Calculated properties

With r²SCAN+rVV10, we obtain for a neutral Zn atom on Ga's site in clean (110) surface of GaAs strained in-plane by −3.0% (1.27 nm² surface cell) a Bader atomic charge of Zn in layer 1 of 0.52 e, a net atomic charge of Zn from Bader analysis, second layer of 0.53 e, a Bader charge of Zn in the third atomic layer of 0.56 e, a Bader charge of the Zn atom in the fourth atomic layer of 0.57 e and a q(Zn) from Bader partitioning, layer 6 of 0.57 e.